| compound | space group | case | theory | remark | EA [eV] | lab value |
|---|---|---|---|---|---|---|
| GaCuSeTe (010) | #9 | thickness t = 8.2 Å | GGA-PBE | - | 3.92 | - |
| Sn2Pb2S3O | - | 2D sheet | GGA-PBEsol | - | 2.60 | - |
| AlGa2In3P6 (100) | #5 | thickness t = 18.0 Å | HSE06@PBE | - | 3.89 | - |
| NiPS3 | #12 | 2D sheet, 1L | r²SCAN | not the ground state | 4.83 | - |
| 2H-SiC | P63mc | (10-10) surface, 10.7 Å film, hydrogen-capped | GGA-PBE | - | 2.19 | - |
| cubic KBH4 (110) | #216 | thickness t = 9.4 Å | LDA | - | 1.27 | - |
| WS2 | - | 2D sheet, at an in-plane biaxial strain of +0.5% | GGA-PBEsol | - | 3.89 | - |
| AlGaNP (11-20) | #156 | thickness t = 5.2 Å | r²SCAN | - | 4.04 | - |
| BiNbLi2O6 (11-20) | #148 | thickness t = 5.2 Å | HSE06@PBE | - | 5.28 | - |
| GaCuSSe (010) | #9 | thickness t = 7.7 Å | HSE06 | - | 3.56 | - |
| zinc blende AlSb (110) | - | thickness t = 13.2 Å | GGA-PBEsol | - | 4.21 | electron affinity 3.65 eV (single crystal, (110) face, photoelectric threshold minus gap) |
| LiRbF2 (001) | #15 | thickness t = 11.6 Å | HSE06@PBE | - | 0.74 | - |